Simulation summary

PET-OMat-S+D3(BJ) (machine-learned potential) run on Cs₂YAgCl₆ (space group P4/mmm), ordering with P4/mmm symmetry, 67% of pairs unlike finished: cell volume per atom = 31 Å³ per atom
PBEsol run on Mo₂PtNiSi₄ (space group Pm) finished: D_calc = 8.305 g/cm^3, average nearest-neighbour interatomic distance = 2.331 angstrom, unit-cell edge length a = 5.531 angstrom, b-axis length = 3.461 angstrom, length of lattice vector c = 5.941 angstrom, angle β between the conventional lattice vectors a and c = 101.1 deg